At the r2SCAN level, the (010) face of TiTaMo [No. 8] shows a surface energy of 2.32 J/m2.
At the r2SCAN level, the (151) surface of V5B6 [Cmmm] shows a surface energy of 3.49 J/m2.
At the r2SCAN level, the (100) face of Sr2ZnHfO5 [No. 46] shows a surface energy of 0.87 J/m2.
According to r2SCAN, the (311) surface of ZrVZn4 [F-43m] has a surface energy of 1.70 J/m2.
According to r2SCAN, the (11-2) face of Ba2NiPd2PtTl2In2 [No. 6] (spin polarisation off) has a surface energy of 0.68 J/m2.
At the r2SCAN level, the (100) face of In4GeS3 [No. 139] shows a surface energy of 0.33 J/m2.
According to r2SCAN, the (100) face of Th2Hf3 [No. 63] has a surface energy of 1.05 J/m2.
According to PBEsol, the (10-11) surface of La3Mg3Ni2Zn [P-62m] (no spin) has a surface energy of 0.98 J/m2.
At the r2SCAN+rVV10 level, the (130) face of HgBe2Te3 [No. 44] shows a surface energy of 0.54 J/m2.
At the r2SCAN+rVV10 level, the (100) face of CuSbTe [No. 12] shows a surface energy of 0.18 J/m2.
At the PBEsol level, the (0001) face of Mg2Zr [No. 164] shows a surface energy of 0.73 J/m2.
According to r2SCAN, the (100) surface of FeBe [P4/mmm] has a surface energy of 2.68 J/m2.